At the PBEsol ΔSCF on r2SCAN+rVV10 geometries level, a surface Hf atom (bonded to 6 O, and to C of the adsorbate; 0.9 Å below the adsorbate-free surface's top heavy atom) beside intact adsorbed ZnEt2 on bare, unpassivated (-111) surface of the monoclinic polymorph of HfO2 (θ = 0.76 nm⁻²) (remark: its lab check passed, but had no case like this; its calibration, in a metal, may not carry over; less sure for a transition metal in a compound) shows a core-level Hf 4f7/2 binding energy (from the vacuum level of the adsorbate-free surface, calibrated to one measured line) of 21.25 eV.